{"formula": "cubic FeCoRhGa", "sg": "F-43m, #216", "xc": "r2SCAN", "avg. Bader vol. (Fe) [Å^3]": 10.4, "avg. Bader vol. (Co) [Å^3]": 11.8, "avg. Bader vol. (Rh) [Å^3]": 16.7, "avg. Bader vol. (Ga) [Å^3]": 11.5}
{"formula": "orthorhombic Ni3Zn2Al8", "sg": "Cmmm, #65", "xc": "r2SCAN", "avg. Bader vol. (Ni) [Å^3]": 23.1, "avg. Bader vol. (Zn) [Å^3]": 26.1, "avg. Bader vol. (Al) [Å^3]": 9.0}
{"formula": "cubic La6ScSe8", "sg": "Fm-3m, #225", "xc": "r²SCAN+rVV10", "avg. Bader vol. (La) [Å^3]": 23.3, "avg. Bader vol. (Sc) [Å^3]": 11.8, "avg. Bader vol. (Se) [Å^3]": 35.2}
{"formula": "orthorhombic Ti2VAl2", "sg": "Amm2, #38", "xc": "r2SCAN", "avg. Bader vol. (Ti) [Å^3]": 12.9, "avg. Bader vol. (V) [Å^3]": 15.4, "avg. Bader vol. (Al) [Å^3]": 18.4}
{"formula": "monoclinic LiTl3Zr2Se6", "sg": "C2/m, #12", "xc": "r²SCAN+rVV10", "avg. Bader vol. (Li) [Å^3]": 4.0, "avg. Bader vol. (Tl) [Å^3]": 28.6, "avg. Bader vol. (Zr) [Å^3]": 13.6, "avg. Bader vol. (Se) [Å^3]": 31.8}
{"formula": "triclinic C9H6O7Sr", "sg": "P-1, #2", "xc": "r²SCAN+rVV10", "avg. Bader vol. (Sr) [Å^3]": 17.2, "avg. Bader vol. (H) [Å^3]": 3.8, "avg. Bader vol. (C) [Å^3]": 8.4, "avg. Bader vol. (O) [Å^3]": 17.0}
{"formula": "orthorhombic La2Ru3Ge5", "sg": "Ibam, #72", "xc": "r2SCAN", "avg. Bader vol. (La) [Å^3]": 20.5, "avg. Bader vol. (Ru) [Å^3]": 19.3, "avg. Bader vol. (Ge) [Å^3]": 17.6}
{"formula": "orthorhombic Cs2CdZrS4", "sg": "Fddd, #70", "xc": "r²SCAN+rVV10", "avg. Bader vol. (Cs) [Å^3]": 40.3, "avg. Bader vol. (Cd) [Å^3]": 20.7, "avg. Bader vol. (Zr) [Å^3]": 14.5, "avg. Bader vol. (S) [Å^3]": 37.9}
{"formula": "cubic InIr4Te8", "sg": "F-43m, #216", "xc": "r²SCAN+rVV10", "avg. Bader vol. (In) [Å^3]": 26.4, "avg. Bader vol. (Ir) [Å^3]": 20.6, "avg. Bader vol. (Te) [Å^3]": 31.8}
{"formula": "orthorhombic ErWC2", "sg": "Pnma, #62", "xc": "r2SCAN", "avg. Bader vol. (Er) [Å^3]": 12.9, "avg. Bader vol. (W) [Å^3]": 12.8, "avg. Bader vol. (C) [Å^3]": 12.6}
{"formula": "triclinic La3InCrS7", "sg": "P1, #1", "xc": "r2SCAN", "avg. Bader vol. (La) [Å^3]": 21.0, "avg. Bader vol. (Cr) [Å^3]": 11.2, "avg. Bader vol. (In) [Å^3]": 17.4, "avg. Bader vol. (S) [Å^3]": 27.8}
{"formula": "monoclinic SiTeI", "sg": "C2/m, #12", "xc": "r²SCAN+rVV10", "avg. Bader vol. (Si) [Å^3]": 15.2, "avg. Bader vol. (Te) [Å^3]": 43.2, "avg. Bader vol. (I) [Å^3]": 47.5}
{"formula": "KNa2CuF8", "sg": "P-1", "xc": "r2SCAN", "avg. Bader vol. (K) [Å^3]": 19.2, "avg. Bader vol. (Na) [Å^3]": 8.0, "avg. Bader vol. (Cu) [Å^3]": 6.3, "avg. Bader vol. (F) [Å^3]": 14.4}
{"formula": "CaAg2Ga2", "sg": "I4/mmm", "xc": "r2SCAN", "avg. Bader vol. (Ca) [Å^3]": 15.0, "avg. Bader vol. (Ag) [Å^3]": 22.8, "avg. Bader vol. (Ga) [Å^3]": 20.8}
{"formula": "Zn4Ga3", "sg": "Immm", "xc": "r2SCAN", "avg. Bader vol. (Zn) [Å^3]": 14.7, "avg. Bader vol. (Ga) [Å^3]": 16.8}
{"formula": "CaCrSi2O6", "sg": "C2/c", "xc": "r²SCAN+U", "avg. Bader vol. (Ca) [Å^3]": 11.9, "avg. Bader vol. (Cr) [Å^3]": 9.8, "avg. Bader vol. (Si) [Å^3]": 2.8, "avg. Bader vol. (O) [Å^3]": 14.7}